Simulation summary

Crystal & Space group & System & Functional & Substitution energy [eV] \\
\hline
PtN2 & Pa-3 & Nb substituting for Pt, 1 in 8 & PET-OMat-S (machine-learned potential) & -0.55 \\